First-principles data

At the PBE0-D3(BJ) level, the gas-phase reaction ScCp3 + H2O → ScCp2(OH) + CpH shows an imaginary frequency of the transition state (absolute value) of 1089 1/cm, a length of the O-H bond being cleaved at the first-order saddle point of 1.333 Å, a length of the Sc-C bond being cleaved at the first-order saddle point of 3.658 Å, a transition-state C-H bond length (bond being formed) of 1.333 Å and a transition-state Sc-O bond length (bond being formed) of 2.051 Å.
At the PBE0-D3(BJ) level, the gas-phase reaction PEt3 → PHEt2 + C2H4 shows an imaginary frequency of the transition state (absolute value) of 1259 1/cm, a length of the C-H bond being cleaved at the first-order saddle point of 1.692 Å, a length of the P-C bond being cleaved at the first-order saddle point of 2.143 Å and a transition-state P-H bond length (bond being formed) of 1.561 Å.
At the PBE0-D3(BJ) level, the gas-phase reaction Si(nPr)Cl3 + H2O → SiCl3(OH) + C3H8 shows an imaginary frequency of the transition state (absolute value) of 1326 1/cm, a length of the O-H bond being cleaved at the first-order saddle point of 1.148 Å, a length of the Si-C bond being cleaved at the first-order saddle point of 2.137 Å, a transition-state C-H bond length (bond being formed) of 1.446 Å and a transition-state Si-O bond length (bond being formed) of 1.786 Å.
According to PBE0-D3(BJ), the gas-phase reaction SiMeCl3 + NH3 → SiCl3(NH2) + CH4 has an imaginary frequency of the transition state (absolute value) of 1450 1/cm, a length of the N-H bond being cleaved at the first-order saddle point of 1.266 Å, a length of the Si-C bond being cleaved at the first-order saddle point of 2.238 Å, a transition-state C-H bond length (bond being formed) of 1.414 Å and a transition-state Si-N bond length (bond being formed) of 1.828 Å.
According to PBE0-D3(BJ), the gas-phase reaction (CH3)3CNH2 → CH3C(CH2)CH3 + NH3 has an imaginary frequency of the transition state (magnitude) of 1029 1/cm, a transition-state C–H bond length for the bond being broken of 1.738 Å, a transition-state C–N bond length for the bond being broken of 1.617 Å and a forming N-H bond distance at the TS of 1.121 Å.
According to PBE0-D3(BJ), the gas-phase reaction BH2(NMe2) → BH + HNMe2 has an imaginary frequency of the transition state (absolute value) of 1415 1/cm, a length of the B-H bond being cleaved at the first-order saddle point of 1.466 Å, a length of the B-N bond being cleaved at the first-order saddle point of 1.522 Å and a transition-state N-H bond length (bond being formed) of 1.178 Å.
At the PBE0-D3(BJ) level, the gas-phase reaction Ge(OtBu)2 → Ge(OH)(OtBu) + Me2C=CH2 shows an imaginary frequency of the transition state (absolute value) of 1469 1/cm, a length of the C-H bond being cleaved at the first-order saddle point of 1.274 Å, a length of the O-C bond being cleaved at the first-order saddle point of 2.174 Å and a transition-state O-H bond length (bond being formed) of 1.380 Å.
According to PBE0-D3(BJ), the gas-phase reaction Sn(iBu)Cl3 → SnHCl3 + Me2C=CH2 has an imaginary frequency of the transition state (absolute value) of 798 1/cm, a length of the C-H bond being cleaved at the first-order saddle point of 1.844 Å, a length of the Sn-C bond being cleaved at the first-order saddle point of 2.227 Å and a transition-state Sn-H bond length (bond being formed) of 1.843 Å.